r2SCAN meta-GGA predicts that orthorhombic Ga5AlP6 (C222, No. 21) ((001)-plane biaxial strain: -1.2%) has a mean atomic volume of 20.0 Å^3/atom.
DFT-LDA predicts that tetragonal Mg2SnSiN4 (I-4, No. 82) (uniaxial strain ε = +1.5% along [100]) has a mean atomic volume of 12.0 Å^3/atom.